Calculated properties

Crystal, Symmetry, Case, Theory, Remark, Result
t-Hf0.5Zr0.5O2:Zn (P42/nmc) with 3.12% Zn on the cation sublattice and 1.56% charge-compensating V_O on the O sublattice, -, "film constrained in plane to the (111) net of the polar phase, biaxially strained by -2%, own lowest-energy orientation, alloy modeled by one Zr16Hf15ZnO63 SQS", r2SCAN+rVV10, "this method missed its lab check; the tetragonal cell is distorted, and is tetragonal only on average", relative energy (polar Pca2_1 film = 0) 12.7 meV per formula unit
"the aqueous oxidation of the Si-Si bond of SiH-Si at a corner of a ten-atom cage cut from silicon and capped with H, as on a (111) face (a cluster model of silicon) by H2O2 with F⁻", -, "3 further explicit waters, etchant at 1 mol/L, its parts already together, multistep oxidation", PBE0-D3(BJ)/SMD//B3LYP-D4, this method missed its lab check; the change with temperature is unreliable, log10(k_Eyring/s⁻¹) per bond at 80 °C with 1 mol/L pre-associated etchant -2.7
"Si0.5Ge0.5(100)-(2×1), with one Cl on each dimer atom", -, "N atom (in C6H16NSi; bonded to 2 C and Si) of reacted SiH3(NiPr2) (split into C6H16ClNSi (with Cl from the slab, with no bond to the surface) and H (on Ge)), coverage 0.82 per nm²", r2SCAN on r2SCAN+rVV10 geometries, one random arrangement of the alloy; other products may be lower, N Bader charge (ground state) -1.56 e; Bader charge of N with the core hole (hole charge included) -1.34 e; increase in the adsorbate's Bader electron population with the core hole (an overestimate of the charge transfer) 0.12
monoclinic InGaZnO4, No. 10, "pair made of a substitutional N impurity at the O site and a substitutional N impurity at the O site, Ga and Zn ordered in rows, charge +1, spin 1/2, on the O site with 2 Ga and 2 Zn at a mean 1.99 Å and the O site with 2 Ga and 2 Zn at a mean 1.99 Å, about C2h symmetry, nucleus: Ga with 3 O at 1.80 to 1.87 Å and 1 N at 1.85 Å, 1.85 Å from the atom with the most spin, mean of 2 alike", PBEsol on HSE06 geometries, the isotropic part lacks core polarization, Fermi contact term for ⁶⁹Ga -51.7 MHz; ⁶⁹Ga anisotropic hyperfine parameter b (A∥ = a + 2b) 2.11 MHz
non-crystalline Ga-Zn oxide of metal composition Ga:Zn = 1:2, -, "Zn atom (bonded to 4 O; 3.97 Å from the defect) at an O vacancy (charge 0; the missing O was bonded to 1 Ga and 2 Zn; nearest metals Zn at 1.3 Å, Ga at 1.6 Å, Zn at 1.7 Å, Zn at 3.4 Å and Ga at 3.5 Å)", DFT (r2SCAN), such values missed their lab check; a learned potential made the glass, ⁶⁷Zn quadrupolar coupling constant C_Q 14.8 MHz; asymmetry parameter of the nuclear quadrupole interaction 0.64
"Ge(100)-(2×1) with every dimer capped by one OH and one H, the OH groups aligned on one side of the row", -, "C atom (in C6H18N3Ti; bonded to 3 H and N; one of 6 alike) of the adsorbed product of the step O-H* + Ti(NMe2)4 → O-Ti(NMe2)3* + HNMe2, surface coverage 0.78 nm⁻²", HSE06 ΔSCF on r2SCAN+rVV10 geometries, "its lab check passed, but had no case like this; the product may have lower forms", binding energy Eb of the carbon 1s level with respect to the vacuum level of the surface without adsorbates (calibrated to one measured line) 289.91 eV
θ-Al2O3, C2/m, "interstitial H, charge -1, Cs symmetry, local vibrational mode: the highest of 3, an asymmetric Al-H-Al stretch", RPBE at r2SCAN's lattice, -, harmonic frequency 2036 cm⁻¹
ordered Hf0.5Zr0.5O2, No. 4, "substitutional Ca impurity at the Hf site, ordered alloy, chemical potentials referenced to the elemental phases", rev-vdW-DF2 with HSE06 band edges, not checked against measurements, energy of defect formation with the Fermi level at the gap centre 2.75 eV; equilibrium charge state for a mid-gap Fermi level -2 e
the reaction W((CH3)3CN)2(N(CH3)2)2(g) + CH3OH(g) → W(s) + HN(CH3)2(g) + CH3NCH2(g) + 2 CH3CN(g) + CO(g) + 4 CH4(g), -, -, RPBE//rev-vdW-DF2, "this method missed its lab check, putting depositions too far uphill", "reaction energy from total electronic energies 1.31 eV; Gibbs reaction energy at 200 °C, all gases at 1 bar each -4.32 eV; Gibbs reaction energy at 300 °C, all gases at 1 bar each -5.36 eV; Gibbs reaction energy at 400 °C, all gases at 1 bar each -6.39 eV"
the reaction CH3F* → CH3* + F* on Si/Ti-terminated C54-TiSi2(131) (axes a < b < c), -, -, harmonic transition-state theory on rev-vdW-DF2, this method missed its lab check on barriers; a structure isn't fully relaxed, "log10 of the rate constant of the forward reaction in s⁻¹ at 200 °C 9.4; log10 of the rate constant of the forward reaction in s⁻¹ at 300 °C 10.2; log10 of the rate constant of the forward reaction in s⁻¹ at 400 °C 10.8; log10(k_rev/s⁻¹) at 300 °C, per site at unit coverages -8.8; log10 of the reactive uptake coefficient per gas-surface collision at T = 300 °C 0.0"
surface step CH3CH2OH* + F* → CH3CH2O* + HF* on an Rh(111) slab carrying 9.9 preadsorbed F atoms per nm², -, lateral cell area: 1.01 nm², harmonic transition-state theory on rev-vdW-DF2, this method missed its lab check on clean surfaces' barriers; an adsorbed state may be short-lived, "log10(k_rev/s⁻¹) at 300 °C, per site at unit coverages 3.8"
amorphous oxide with a metal composition of In:Ga:Zn = 1:1:4, -, "O atom (bonded to 1 In, 1 Ga and 2 Zn; to 1 Ga and 2 Zn without the defect; 3.33 Å from the defect) at interstitial H (charge -1; as a hydroxyl; nearest metals Zn at 2.4 Å, Ga at 2.6 Å, Zn at 2.6 Å, Ga at 2.7 Å and Zn at 2.8 Å)", HSE06 on r2SCAN geometries, "such values missed their lab check; a learned potential made the glass; the structure isn't a minimum in HSE06; it may ionize in a larger cell; metals trap two of the electrons, and in HSE06 such forms are almost never as stable as charge +1; includes a lasting rearrangement of the glass", NQCC C_Q for ¹⁷O -2.96 MHz
α-cristobalite SiO2(101) surface with 4.9 single silanol groups per nm², -, "band of the Hf-Cl stretch of Cl bonded to Hf (one mode per cell) at the reacting site after the step B-O-H* + HfCl4 → B-O-HfCl3* + HCl (earlier: BCl3 binds at O-H and loses Cl as HCl, then H2O replaces the grafted group's Cl with OH, releasing HCl (twice)), A_cell = 1.6 nm²", rev-vdW-DF2, "such values missed their lab check in r2SCAN+rVV10; the product may have lower forms; less sure, as it couples to atoms that were held", harmonic vibrational frequency 317 cm⁻¹
YF3 (010), -, "reaction Y* + 3 F* + 3 HI(g) → Y vacancy + YI3(g) + 3 HF(g) at a top Y atom (originally bonded to 8 F), A = 1.66 nm² per surface cell", rev-vdW-DF2//r2SCAN+rVV10, r2SCAN+rVV10 missed its lab check on which materials etch, overall reaction energy per removed atom 6.14 eV
"Zn-Ti co-doped h-BN-like AlN (16.7% Zn, 16.7% Ti of cation sites), constrained to be planar", -, "εxx = εyy = +1% referred to the wurtzite phase's (0001) plane, one SQS realization, Al32Zn8Ti8N48", r2SCAN+rVV10, -, effective coordination number (ECN) of Al 3.7; mean bond distance of Al to its bonded neighbours 1.855 Å; effective coordination number (ECN) of Zn 3.7; mean bond distance of Zn to its bonded neighbours 1.956 Å; effective coordination number (ECN) of Ti 4.0; mean bond distance of Ti to its bonded neighbours 1.913 Å
SiH3CH3* → SiH2CH3* + H* on Ni/Si-terminated NiSi(111) with 8.6 preadsorbed CO per nm², -, lateral cell area: 1.16 nm², harmonic transition-state theory on optB88-vdW//rev-vdW-DF2, "the same calculation in rev-vdW-DF2 missed its lab check on clean surfaces' barriers; the surface itself rearranges; the layer rearranges into a higher form than its reference, and a lower one may exist", "log10(k_rev/s⁻¹) at 300 °C, per site at unit coverages 2.1"
cubic ordered Ga0.875Al0.125As, No. 216, "substitutional Ru impurity at the Ga site, chemically ordered alloy, 4a site, 4 As neighbors, mean bond length 2.46 Å", hybrid DFT (HSE06), "spin-orbit coupling matters here, and is left out; less sure for a partly filled d or f shell", E(+1/0) - E_VBM 0.68 eV; donor ionization energy (+1/0) 0.80 eV; acceptor ionization energy (0/−1) 1.35 eV; E_CBM - E(0/−1) 0.13 eV
initially unpassivated ZrN(100) with fluorine adsorbed to an areal density of 14.3 atoms/nm², -, A = 0.84 nm² per surface cell, r2SCAN+rVV10, "a rebuilt layer, which a real surface needn't reach; the slab may be too thin", no. of broken back bonds (whole cell) 9
cubic ordered In0.25Al0.75P, No. 215, "Pt interstitial defect, ordered phase of the alloy", r2SCAN with HSE06 band edges, a lower state may be missing, minimum stable charge q_min 0.00 e
formation of PtH(SiHCl2)(CH3)2(CO) from Pt(CH3)2(CO) and SiH2Cl2 by gas-phase oxidative addition, -, -, ωB97X-D3(BJ), -, Hirshfeld partial charge on the Pt atom of the first reactant 0.26 e; length of the reacting Si–H bond in the second reactant 1.47 Å; Si–H Mayer bond order in the second reactant (reacting bond) 0.94; Si Hirshfeld charge (reactant 2) 0.35 e
pre-reaction complex of the gas-phase ligand exchange SiH2Br2 + AlH3 → SiH3Br + AlH2Br, -, spin multiplicity 1, ωB97X-D3(BJ), -, r(Al–Br) for the bond made in the reaction 2.63 Å; MBO(Al–Br) for the bond formed during the reaction 0.36
outward migration of fluorine at Nb(110), -, "1.6 F atoms/nm², from the lowest-energy site at a depth of 2.15–4.3 Å to the lowest-energy site within 2.15 Å below the surface", rev-vdW-DF2, not checked against measurements, overall energy barrier without zero-point correction 0.85 eV; ZPE correction to the activation energy -0.01 eV; ν0(300 °C) 4.8e+12 s⁻¹
non-crystalline In-Zn oxide of metal composition In:Zn = 1:2, -, "O atom (bonded to 3 In and 1 Zn; 3.23 Å from the defect) at an O vacancy holding two H (charge +2; as one H on metal and a hydroxyl; the missing O was bonded to 2 In and 2 Zn; nearest metals Zn at 1.9 Å, In at 2.4 Å, Zn at 2.7 Å, In at 2.7 Å and Zn at 3.1 Å)", DFT (r2SCAN), "not checked against measurements; a learned potential made the glass; without the cell's charged background, about 0.2 eV higher per unit of positive charge; with the core hole its sign may differ", "O 1s BE shift (initial state only) vs. mean O BE of the defect-free film 0.08 eV; O 1s binding energy shift in the initial-state approximation, relative to the same atom without the defect 0.08 eV"
substitutional C on the Si site near the SiO2/4H-SiC(11-20) interface, -, "4.8 Å into the amorphous SiO2 from interface 2, at a site bonded to 4 O, Fermi level at the VBM of 4H-SiC, against graphite and Si", hybrid DFT (HSE06), one site in one model; not checked against measurements, defect formation energy E_f for q = 0 6.12 eV
wurtzite GaN, No. 186, "pair made of a substitutional B impurity at the Ga site and a Be interstitial defect, charge +2, Cs symmetry, local vibrational mode: the 4th highest of 13, shared by the defect's Be and B", DFT (r2SCAN), -, ¹¹B→¹⁰B isotope shift of the harmonic frequency for the defect's B atom 9.9 cm⁻¹; harmonic ¹⁴N → ¹⁵N isotope shift for an N atom 1.46 Å from the defect B atom -7.6 cm⁻¹
monoclinic HfO2, P21/c, "interstitial H next to interstitial O, net spin 1 μB at charge -2 and 0 μB at charge -3, in a metastable form at charge -3", hybrid DFT (HSE06), "one charge is never the lowest (negative U); the pair isn't bound at some charges; the carrier moves to other atoms on the way, and a lower barrier may exist; one vibration describes it poorly; the host also self-traps holes; from an extrapolated curve; such barriers missed their lab check, and real ones can be far lower", Marcus barrier for hole capture in charge state -3 0.02 eV
clean platinum (111) surface, -, "ordered monolayer of the phosphonic acid C6H6F9O3P (R-PO(OH)2 → RPO3H* + ½ H2, R = 1H,1H,2H,2H-perfluorohexyl), molecules packed at 3.75 per nm², 1 to a cell", rev-vdW-DF2, not checked against measurements, SAM formation energy per molecule vs the unfunctionalized surface and gas-phase precursor (negative if exothermic) -1.20 eV; reaction energy per unit area relative to the uncoated surface and gas-phase molecules (negative = favorable) -4.5 eV/nm²; bare-surface work function Φ0 5.99 eV
gaseous Si(OMe)3(OtBu), -, name: (tert-butoxy)trimethoxysilane, binary-encounter-Bethe (BEB) theory on Hartree-Fock orbitals with an ωB97M-V threshold, this method missed its lab check, maximum total electron-impact ionization cross section 26.3 Å²
amorphous In-Ga-Zn oxide (In:Ga:Zn = 1:3:6), -, "O atom (bonded to 1 Ga and 3 Zn; to 1 Ga and 2 Zn without the defect; 2.90 Å from the defect) at an O vacancy (charge +2; the missing O was bonded to 1 Ga and 3 Zn; nearest metals Zn at 2.0 Å, Zn at 2.5 Å, Zn at 2.8 Å, Zn at 2.8 Å and Ga at 3.0 Å)", DFT (r2SCAN), such values missed their lab check; a learned potential made the glass; includes a lasting rearrangement of the glass, NQCC C_Q for ¹⁷O -2.65 MHz; asymmetry parameter of the nuclear quadrupole interaction 0.46
gaseous Ti(OMe)4(AsH3), -, name: (arsine)tetramethoxotitanium, ωB97X-D3(BJ), -, length of the shortest bond between central Ti and ligand O 1.794 Å; maximum centre-to-ligand Ti–O distance 1.808 Å; internuclear separation R(Ti–As) 3.446 Å; smallest angle subtended at titanium by its arsenic and oxygen neighbours 61 degrees; widest angle at titanium between Ti–As and Ti–O bonds 166 degrees; minimum bond angle θ(O–Ti–O) 106 degrees
an extra Re atom in amorphous W4N, -, "relaxed from the largest voids, mean over sites", PBEsol on r2SCAN geometries, the same calculation in r2SCAN missed its lab check; a learned potential made the glass; single hops understate the barrier to diffusion, "min Em (single hop) 1.78 eV; E_sol at the saddle point of the easiest hop, referenced to bulk Re 2.94 eV"
GaSb (F-43m) with Cd on 3.12% of the Ga sites (5.5×10²⁰ cm⁻³), -, "periodic array of neutral dopants, at the undoped r2SCAN+rVV10 lattice, no spin-orbit coupling", TASK on r2SCAN geometries, the same calculation in HSE06 missed its lab check, "BM shift (undoped host, RBA, same hole density p) 0.504 eV; optical effective mass of the undoped host at the same hole concentration in the rigid-band approximation 0.306 m_0; unscreened Drude plasma frequency of the pure host with equivalent rigid-band hole doping 1.57 eV"